Task: estimate the B2GP-PLYP-D3(BJ)//ωB97X-D3(BJ) result for the gas-phase EI fragmentation BH$_3$(OH$_2$) + e⁻ → [BH$_2$(OH$_2$)]⁺ + H + 2e⁻ (remark: not checked against measurements).
Answer: thermochemical threshold energy at 0 K 9.85 eV

Task: estimate the B2GP-PLYP-D3(BJ)//ωB97X-D3(BJ) result for the gas-phase dissociative ionization e⁻ + nBu → 1-C4H8 + H⁺ + 2 e⁻ (parent molecule: butyl radical) (remark: not checked against measurements).
Answer: thermochemical threshold energy at 0 K 14.96 eV

Q: What does PBE0-D3(BJ)//ωB97X-D3(BJ) give for the gas-phase ion-pair formation e⁻ + TeCl(NEtMe) → Te(NEtMe)⁺ + Cl⁻ + e⁻ (remark: not checked against measurements; a ground state's spin is unsure)?
A: The thermochemical threshold energy at 0 K is 6.59 eV.

Q: What does ωB97M-V//ωB97X-D3(BJ) give for the gas-phase ion-pair formation e⁻ + SnMe3(tBu) → SnMe2(tBu)⁺ + CH3⁻ + e⁻ (remark: not checked against measurements)?
A: The thermochemical threshold energy at 0 K is 9.10 eV.

Task: estimate the r²SCAN-D4//ωB97X-D3(BJ) result for the loss of H⁻ from CHBrI$_2$ on gas-phase electron attachment to leave neutral CBrI$_2$ (remark: not checked against measurements).
Answer: thermochemical threshold energy at 0 K 2.98 eV

Q: What does r²SCAN-D4//ωB97X-D3(BJ) give for the gas-phase dissociative electron attachment e⁻ + Hf(MeCp)2(OMe) → Hf(MeCp)2⁻ + OCH3 (remark: not checked against measurements)?
A: The thermochemical threshold energy at 0 K is 4.56 eV.

Q: What does ωB97M-V//ωB97X-D3(BJ) give for the gas-phase dissociative ionization e⁻ + tBuNHNH2 → (CH3)3CNNH2 + H⁺ + 2 e⁻ (parent molecule: tert-butylhydrazine)?
A: The thermochemical threshold energy at 0 K is 16.82 eV.

Task: estimate the ωB97M-V//ωB97X-D3(BJ) result for the gas-phase ion-pair formation e⁻ + Ir(MeCp)(C2H4)2 → Ir(MeCp)(C2H4)⁻ + C2H4⁺ + e⁻ (remark: not checked against measurements).
Answer: thermochemical threshold energy at 0 K 11.48 eV

Task: estimate the r²SCAN-D4//ωB97X-D3(BJ) result for the gas-phase DEA reaction InOCl + e⁻ → InO⁻ + Cl (remark: not checked against measurements).
Answer: thermochemical threshold energy at 0 K 1.08 eV

Q: What does r²SCAN-D4//ωB97X-D3(BJ) give for the electron-induced dipolar dissociation of gaseous SiFCl$_2$ into F⁻ and SiCl$_2$⁺ (remark: not checked against measurements)?
A: The thermochemical threshold energy at 0 K is 10.93 eV.

Task: estimate the B2GP-PLYP-D3(BJ)//ωB97X-D3(BJ) result for the gas-phase EI fragmentation LuCl$_3$ + e⁻ → [LuCl$_2$]⁺ + Cl + 2e⁻ (remark: not checked against measurements).
Answer: thermochemical threshold energy at 0 K 12.14 eV

Q: What does CCSD(T)//ωB97X-D3(BJ) give for the gas-phase DEA reaction C$_3$F$_6$ + e⁻ → CF$_3$CFCF⁻ + F (parent molecule: hexafluoropropene) (remark: not checked against measurements)?
A: The thermochemical threshold energy at 0 K is 2.61 eV.

Task: estimate the B2GP-PLYP-D3(BJ)//ωB97X-D3(BJ) result for the gas-phase dissociative electron attachment e⁻ + Hdmae → dmae⁻ + H (parent molecule: 2-dimethylaminoethanol, dmae: 2-dimethylaminoethoxyl radical) (remark: not checked against measurements).
Answer: thermochemical threshold energy at 0 K 2.61 eV

Task: estimate the ωB97M-V//ωB97X-D3(BJ) result for the gas-phase ion-pair formation e⁻ + MoO2(NMe2)2 → MoO(NMe2)2⁺ + O⁻ + e⁻ (remark: not checked against measurements).
Answer: thermochemical threshold energy at 0 K 11.35 eV

Q: What does PBE0-D3(BJ)//ωB97X-D3(BJ) give for the gas-phase dissociative ionization e⁻ + Si(SiMe3)Cl2 → SiCl2⁺ + SiMe3 + 2 e⁻ (remark: not checked against measurements)?
A: The thermochemical threshold energy at 0 K is 11.40 eV.

Q: What does r²SCAN-D4//ωB97X-D3(BJ) give for the gas-phase dissociative electron attachment e⁻ + SnBr3I → SnBr3⁻ + I (remark: not checked against measurements)?
A: The thermochemical threshold energy at 0 K is -1.65 eV.

Q: What does CCSD(T)//ωB97X-D3(BJ) give for the electron-induced dipolar dissociation of gaseous AlH$_2$ into H⁻ and AlH⁺ (remark: not checked against measurements)?
A: The thermochemical threshold energy at 0 K is 9.60 eV.

Task: estimate the ωB97M-V//ωB97X-D3(BJ) result for the gas-phase dissociative electron attachment e⁻ + RuF3(NH2) → RuF2(NH2) + F⁻ (remark: not checked against measurements; a ground state's spin is unsure).
Answer: thermochemical threshold energy at 0 K 0.00 eV

Task: estimate the B2GP-PLYP-D3(BJ)//ωB97X-D3(BJ) result for the gas-phase dissociative electron attachment e⁻ + GeMe3(OCH2CF3) → GeMe3⁻ + OCH2CF3 (remark: not checked against measurements).
Answer: thermochemical threshold energy at 0 K 3.09 eV

Task: estimate the B2GP-PLYP-D3(BJ)//ωB97X-D3(BJ) result for the gas-phase ion-pair formation e⁻ + SiMe2(NC4H8) → SiMe2⁻ + NC4H8⁺ (rearranged) + e⁻ (ligand: pyrrolidino) (remark: not checked against measurements).
Answer: thermochemical threshold energy at 0 K 7.73 eV

Q: What does ωB97M-V//ωB97X-D3(BJ) give for the gas-phase EI fragmentation SiOFBr + e⁻ → [SiOF]⁺ + Br + 2e⁻ (remark: not checked against measurements)?
A: The thermochemical threshold energy at 0 K is 13.68 eV.

Task: estimate the ωB97M-V//ωB97X-D3(BJ) result for electron-attachment-induced SiH$_3$ loss from gas-phase TeH(SiH$_3$) giving TeH⁻ (remark: not checked against measurements).
Answer: thermochemical threshold energy at 0 K 0.66 eV

Task: estimate the CCSD(T)//ωB97X-D3(BJ) result for the gas-phase dissociative ionization e⁻ + PbF3 → PbF2 + F⁺ + 2 e⁻ (remark: not checked against measurements).
Answer: thermochemical threshold energy at 0 K 18.64 eV

Q: What does B2GP-PLYP-D3(BJ)//ωB97X-D3(BJ) give for the loss of Br⁻ from HfCl$_2$Br$_2$ on gas-phase electron attachment to leave neutral HfCl$_2$Br (remark: not checked against measurements)?
A: The thermochemical threshold energy at 0 K is 1.38 eV.

Q: What does ωB97M-V//ωB97X-D3(BJ) give for the gas-phase ion-pair formation e⁻ + SiH(vinyl) → SiH⁺ + C2H3⁻ + e⁻ (remark: not checked against measurements)?
A: The thermochemical threshold energy at 0 K is 10.69 eV.

Q: What does B2GP-PLYP-D3(BJ)//ωB97X-D3(BJ) give for the gas-phase ion-pair formation e⁻ + CF3SO3H → CF3SO2⁺ (as loosely held pieces) + OH⁻ + e⁻ (parent molecule: trifluoromethanesulfonic acid) (remark: not checked against measurements)?
A: The thermochemical threshold energy at 0 K is 11.30 eV.

Task: estimate the r²SCAN-D4//ωB97X-D3(BJ) result for the loss of I⁻ from CHClI on gas-phase electron attachment to leave neutral CHCl (remark: not checked against measurements; a ground state's spin is unsure).
Answer: thermochemical threshold energy at 0 K -0.49 eV

Task: estimate the CCSD(T)//ωB97X-D3(BJ) result for the gas-phase reaction e + TaHCl → TaCl + H⁺ + 2e (remark: not checked against measurements; includes a large, rough spin-orbit shift; a ground state's spin is unsure).
Answer: thermochemical threshold energy at 0 K 16.39 eV

Task: estimate the CCSD(T)//ωB97X-D3(BJ) result for the gas-phase dissociative electron attachment e⁻ + Te(OH)(OiPr) → Te(OH) + OiPr⁻ (remark: not checked against measurements).
Answer: thermochemical threshold energy at 0 K 0.73 eV

Task: estimate the PBE0-D3(BJ)//ωB97X-D3(BJ) result for the gas-phase reaction e + Zr(SiCl$_3$)Cl$_3$ → Zr(SiCl$_3$)Cl$_2$ + Cl⁺ + 2e (remark: not checked against measurements).
Answer: thermochemical threshold energy at 0 K 17.51 eV

Q: What does B2GP-PLYP-D3(BJ)//ωB97X-D3(BJ) give for the electron-induced cleavage of a free Ir(CO)(NO) molecule into neutral Ir(NO), the CO⁺ fragment ion and 2 outgoing electrons (remark: not checked against measurements)?
A: The thermochemical threshold energy at 0 K is 16.56 eV.

Q: What does B2GP-PLYP-D3(BJ)//ωB97X-D3(BJ) give for the gas-phase dissociative ionization e⁻ + MoOCl(OMe) → MoOCl⁺ + OCH3 + 2 e⁻ (remark: not checked against measurements)?
A: The thermochemical threshold energy at 0 K is 12.42 eV.